Nb2AsP (space group Imm2), S substituting for As, 1 in 9 by PBEsol => substitution energy E_sub -0.97 eV
SnGe3 (space group Fmm2), As substituting for Sn, 1 in 8 by r2SCAN => substitution energy E_sub 0.37 eV
L21 NbRu2Al, Hg incorporated on the Al sublattice, 1 out of 8 by PBEsol => substitution energy E_sub 2.73 eV
W2Mo2S7Te (space group P3m1), Cl substituting for S (site 5 of 7), 1 in 21 by r²SCAN+D3(BJ) (remark: doubtful) => substitution energy E_sub 1.52 eV
L21 VMn2Al, In incorporated on the Al sublattice, 1 out of 8 by PET-OMat-S (machine-learned potential) => substitution energy E_sub 1.94 eV
ordered In0.4Al0.6As (space group Cm), Se incorporated on the As sublattice (site 2 of 3), 1 out of 15 by PET-MAD-S 1.6 (machine-learned potential) => substitution energy E_sub -0.42 eV
Al2 S6 Zn3 (space group R3), Ga incorporated on the Zn sublattice, 1 out of 9 by r²SCAN+rVV10 (remark: doubtful: it includes the strain energy of another functional's geometry) => substitution energy E_sub 1.82 eV
SiC (space group R3m), Ga substituting for Si, under -1% of biaxial strain in the (111) plane, 1 in 16 by MS2 (remark: doubtful: it includes the strain energy of another functional's geometry) => substitution energy E_sub 2.87 eV
Bi1 Ga1 In2 P2 (space group P3m1), Ge incorporated on the Bi sublattice, 1 out of 4 by r2SCAN (remark: doubtful) => substitution energy E_sub -0.13 eV
Cd1 Sn1 Te3 (space group R3m), vanadium incorporated on the Sn sublattice, 1 out of 7 by PBE => substitution energy E_sub -0.21 eV
Ag1 C1 Cd2 Cl1 (space group Pm), Ni incorporated on the Ag sublattice, 1 out of 6 by PBE => substitution energy E_sub 0.11 eV
Ag2 Li1 (space group P-3m1), Cu incorporated on the Li sublattice, 1 out of 9 by PET-OMat-S (machine-learned potential) => substitution energy E_sub 0.43 eV